| Formula | Functional | Remark | Work function of the parted electrode [eV] | Unrelaxed work of separation [J/m²] |
|---|---|---|---|---|
| a-ZrO2/Os interface | r2SCAN | a learned potential made the glass | 4.88 | 2.54 |
| a-ZrO2/AuGa interface | r2SCAN | a learned potential made the glass | 4.34 | 1.04 |
| a-Al2O3/TiW interface | r2SCAN | a learned potential made the glass | 3.51 | 3.39 |
| a-Al2O3/MnZr interface | r2SCAN | a learned potential made the glass | 3.33 | 3.05 |
| a-Al2O3/Pt3Si interface | r2SCAN | a learned potential made the glass | 5.14 | 1.32 |
| a-ZrO2/Sb3Ni interface | r2SCAN | a learned potential made the glass | 4.44 | 0.260 |
| a-Al2O3/Sn3Hf interface | r2SCAN | a learned potential made the glass | 4.29 | 0.626 |
| a-HfO2/Rh3Mg interface | r2SCAN | a learned potential made the glass | 3.71 | 2.53 |
| Ir3Ru on amorphous Al2O3 | r2SCAN | a learned potential made the glass | 4.95 | 1.55 |
| a-ZrO2/AlPd interface | r2SCAN | a learned potential made the glass | 4.33 | 1.82 |
| a-ZrO2/Co3Fe interface | r2SCAN | a learned potential made the glass | 4.29 | 2.02 |
| CoCu on amorphous HfSiO4 | r2SCAN | a learned potential made the glass | 4.40 | 0.891 |